Simulation summary

HSE predicts that a chlorine-for-carbon substitution adjacent to an arsenic-for-silicon substitution (ClC–AsSi) in 4H-SiC (4H polytype, charge -1, spin 1/2, on the hexagonal site of C and the hexagonal site of Si, about C1 symmetry, nucleus: Si with 4 C at 1.88 to 1.89 Å, 2.66 Å from the atom with the most spin) has a net spin on the atom (in its Voronoi cell) of 0.062 electrons, a net s spin on the atom (in its PAW sphere) of 0.002 electrons, a net p spin on the atom (in its PAW sphere) of 0.003 electrons and a net d spin on the atom (in its PAW sphere) of 0.014 electrons.